Calculated properties

Calculations on HfZr2N3 (P2/m) (+1.5% biaxial strain in the (001) plane) with GGA-PBE yield a lattice constant a of 5.698 Å, a lattice constant b of 3.282 Å, a lattice constant c of 7.840 Å, a density of 9.128 g/cm³, a mean distance to the nearest neighbour of 2.286 Å and a shortest distance from N to its first shell of neighbours of 2.267 Å.

With GGA-PBE, we obtain for Ti3Mn12Sn (Cm) a lattice constant a of 8.311 Å, a lattice constant b of 5.854 Å, a lattice constant c of 8.229 Å and a β of the conventional cell of 90.40 °.

With GGA-PBE, we obtain for tetragonal Ni₄Mn₄Co₄Cu₃Fe (I4mm) (at 10 GPa) a lattice constant a of 5.677 Å, a lattice constant c of 10.91 Å, a density of 8.850 g/cm³, a mean distance to the nearest neighbour of 2.409 Å, a shortest distance from Co to its first shell of neighbours of 2.387 Å and a longest distance from Co to its first shell of neighbours of 2.882 Å.

Calculations on monoclinic ordered Hf₀.₅Zr₀.₅SnS₄ (C2/m) (+0.5% uniaxial strain along [010]) with r²SCAN yield a lattice constant a of 12.78 Å, a lattice constant b of 7.380 Å, a lattice constant c of 7.340 Å, a density of 4.449 g/cm³, a mean distance to the nearest neighbour of 2.554 Å and a shortest distance from Zr to its first shell of neighbours of 2.569 Å.

Calculations on orthorhombic TiAlHf₂C₄ (Pmmm) (-0.5% uniaxial strain along [100]) with LDA yield a lattice constant a of 3.140 Å, a lattice constant b of 4.401 Å, a lattice constant c of 6.346 Å, a density of 9.086 g/cm³, a mean distance to the nearest neighbour of 2.197 Å and a shortest distance from Hf to its first shell of neighbours of 2.202 Å.

Calculations on tetragonal ordered Ga₀.₅Al₀.₅P (P-4m2) (+0.75% uniaxial strain along [001]) with GGA-PBEsol yield a lattice constant a of 3.849 Å, a lattice constant c of 5.492 Å, a density of 3.238 g/cm³, a mean distance to the nearest neighbour of 2.363 Å, a shortest distance from Al to its first shell of neighbours of 2.366 Å and a longest distance from Al to its first shell of neighbours of 2.366 Å.

Calculations on orthorhombic VCoBa₃O₇ (Aea2) with PBE+U yield a lattice constant a of 5.597 Å, a lattice constant b of 5.597 Å and a lattice constant c of 22.39 Å.

With r²SCAN, we obtain for Tl6SiGeF14 (Cmmm) a lattice constant a of 11.16 Å, a lattice constant b of 11.17 Å, a lattice constant c of 5.907 Å, a density of 7.185 g/cm³, a mean distance to the nearest neighbour of 2.144 Å and a shortest distance from Si to its first shell of neighbours of 1.700 Å.